Simulation summary

hunchunite (Au2Pb), +2.4% biaxial strain in the (110) plane / r²SCAN / lowest optical phonon frequency at Γ (imaginary shown as negative) -25.51 cm-1
HfNbO4 (P-4m2) / BLYP (remark: doubtful: it includes the strain energy of another functional's geometry) / formation energy per atom -3.0 eV atom⁻¹
InAl3O6 (R3) / SevenNet-0+D3(BJ) (machine-learned potential) (remark: without LO-TO splitting) / highest Γ-point phonon frequency 699 cm-1
GeSnO4 (P-6m2) / PW91 / mean atomic volume 26 Å3/atom
HfZrTaN3 (P21/m) / PBE / formation energy per atom -1.5 eV atom⁻¹
AlBN2, two-dimensional crystal / LDA / EA 1.5 eV
V2SnGe (Pmmm) / PBEsol / distance from V to its farthest first-shell neighbor 3.047 Å
Rb5CuSe3 (P-62m), +3% biaxial strain in the (11-20) plane, other dimensions held / HSE06 / calculated Eg 1.2 eV
3C-gallium monophosphide, -2% biaxial strain in the (110) plane / PBEsol / calculated Eg^dir 1.895 eV; vs experimental value: unstrained GaP (F-43m): smallest direct gap 2.74 eV (approximate)
Pt2Al3 (P-3m1), on the lattice of Pt2Ga3 / CHGNet 0.3.0 (machine-learned potential) (remark: without LO-TO splitting) / highest Γ-point phonon frequency 242 cm-1
silicon(IV) oxide (Pccn), +2% biaxial strain in the (100) plane / r²SCAN / lattice constant a 4.628 Å / lattice parameter b 8.226 Å / unit-cell parameter c 8.760 Å / ρ 2.393 g/cm^3 / mean NN distance 1.617 Å / distance from silicon to the closest atom in its first coordination shell 1.613 Å; vs experimental value: unstrained SiO2 (α): density 2.6 g/cm³
Li2TaNbS6 (R3), -1% biaxial strain in the (0001) plane / PBE / lattice constant a 6.256 Å / unit-cell parameter c 17.05 Å / ρ 4.138 g/cm^3 / mean NN distance 2.367 Å / distance from niobium to the closest atom in its first coordination shell 2.328 Å / distance from Nb to its farthest first-shell neighbor 2.624 Å
L11 CuNi / revTPSS (remark: doubtful) / density of states N(E) averaged over approximately EF ± 0.2 eV 0.801 states/eV per atom
ScInAl2O6 (P-3m1), +2% uniaxial strain along [11-20] / PBEsol / mean atomic volume 11 Å3/atom
SiC7 (P-43m), +2.4% biaxial strain in the (001) plane / PET-OMat-S (machine-learned potential) / lowest optical phonon frequency at Γ (imaginary shown as negative) 526.9 cm-1
In2GaAlS6 (Cm) / PBEsol / average first-shell bond length around the S site 2.642 Å
LuIn2GaO6 (P-6m2), on the lattice of ScIn2GaO6 / PBE / calculated Eg^dir 1.685 eV
Co2Pt3PdSi3 (Amm2), +1.5% uniaxial strain along [100] / PET-OMat-S (machine-learned potential) / mean atomic volume 14 Å3/atom
gamma-trigermanium tetranitride (Fd-3m) / PBEsol / mean atomic volume 10 Å3/atom
EuRh6Ge4 (P-6m2) / PBE+U / net magnetization 0.6 μB per atom
Na4BN2Cl (P4/mmm) / PBE / formation energy per atom -0.7 eV atom⁻¹
MgCdSTe (P3m1), +2% biaxial strain in the (0001) plane / PBE+D3(BJ) / E(ε) − E(0) 5.039 meV per atom / half-trace of the in-plane stress tensor (compression negative) 1.377 GPa
Ga2NP (R3m), -0.8% uniaxial strain along [0001] / PBEsol / mean atomic volume 15 Å3/atom
CsHg4As3 (P4/mmm) / SCAN (remark: doubtful: it includes the strain energy of another functional's geometry) / formation energy per atom 0.0 eV atom⁻¹
InGaAlN3 (Cm), -0.5% biaxial strain in the (001) plane / PET-OMat-S (machine-learned potential) / E(ε) − E(0) 0.584 meV per atom / half-trace of the in-plane stress tensor (compression negative) -1.478 GPa
cupric selenide (Fm-3m) / PBE (remark: doubtful: it includes the strain energy of another functional's geometry) / energy relative to the P63/mmc phase 56.42 meV per atom
Ru4Ge3Si (R3), +2% biaxial strain in the (0001) plane / r²SCAN / E(ε) − E(0) 13.40 meV per atom / half-trace of the in-plane stress tensor (compression negative) 7.619 GPa
Sr2TiPbO6 (P4/mmm) / PBE / lowest optical phonon frequency at Γ (imaginary shown as negative) -259.1 cm-1
BaSnZr2O6 (Pmm2) / SevenNet-l3i5 (machine-learned potential) / lowest optical phonon frequency at Γ (imaginary shown as negative) 32.63 cm-1
GeSiO4 (C2221) / HSE06@PBE / calculated Eg^dir 6.181 eV
Ru5Ni2Pt (Pm), at 6 GPa / PBEsol / lattice constant a 4.564 Å / lattice parameter b 4.196 Å / unit-cell parameter c 5.278 Å / ρ 13.44 g/cm^3 / mean NN distance 2.560 Å
GeBi2Sb2Te7 (P3m1), +2% biaxial strain in the (0001) plane / rev-vdW-DF2 / mean atomic volume 33 Å3/atom